DFT results

We ran DFT (r2SCAN) on V_O–H complex near the a-HfO2/a-InGaZnO4 interface (1.0 Å deep in a-InGaZnO4, measured from interface 1) (remark: one site in one model; one charge is only metastable; the passivant doesn't stay bonded at the defect; includes a wider rearrangement of the stack; the same calculation in HSE06 missed its lab check) and found that its trap energy E_T − E_V for the +3/+2 transition, with respect to the a-InGaZnO4 valence band is 3.34 eV.
We ran hybrid DFT (HSE06) on carbon substituting for oxygen near the interface of amorphous SiO2 on amorphous InGaZnO4, model 2 (4.0 Å deep in a-InGaZnO4, measured from interface 1) (remark: one site in one model; one charge is only metastable; includes a wider rearrangement of the stack; an unsure charge correction; this method missed its lab check) and found that its trap energy E_T − E_V for the +4/+3 transition, with respect to the a-InGaZnO4 valence band is 4.53 eV.
We ran DFT (r2SCAN) on an O vacancy with 2 of its neighboring O swapped for 2 N, near the a-Al2O3/a-InGaZnO4 interface (0.4 Å deep in a-Al2O3, measured from interface 2) (remark: one site in one model; one charge is only metastable; the defect moves or rebonds away from this site; includes a wider rearrangement of the stack; an unsure charge correction; the same calculation in HSE06 missed its lab check) and found that its trap energy E_T − E_V for the +2/+1 transition, with respect to the a-InGaZnO4 valence band is 1.79 eV and its trap energy E_T − E_V for the +2/0 transition, with respect to the a-InGaZnO4 valence band is 1.83 eV.